First-principles data

alpha-cristobalite SiO2 (P43212), -2% uniaxial strain along [110]; GGA-PBE; lattice parameter a: 5.029 angstrom; lattice constant c: 7.064 angstrom; mass density: 2.234 g/cm^3; average nearest-neighbor distance ⟨d_NN⟩: 1.636 angstrom; shortest center-to-vertex distance in the Si coordination polyhedron: 1.636 angstrom; maximum first-shell Si–neighbour separation r_max: 1.636 angstrom; vs expt.: unstrained SiO2 (cristobalite, P41212): density = 2.26 g/cm³ (X-ray density, phase in fly ash sintered at 1200 C, X-ray diffraction); unstrained SiO2 (α-cristobalite, P41212): a = 4.969, c = 6.925 Å
PbCaCd2O4 (P4/mmm); MACE-MPA-0 (machine-learned potential); lowest Γ-point phonon frequency excluding acoustic modes (imaginary reported as negative): -160.2 cm^-1
TiMo (P4/mmm); GGA-PBE; mass density: 7.319 g/cm^3; average nearest-neighbor distance ⟨d_NN⟩: 2.651 angstrom; lattice parameter a: 2.651 angstrom; lattice constant c: 4.644 angstrom; mean Mo-site bond distance (CN = 12): 2.873 angstrom
GaAl2P2As (Imm2), +4.5% shear strain between [001] and [100]; PBE0@PBE; theoretical direct band gap: 2.888 eV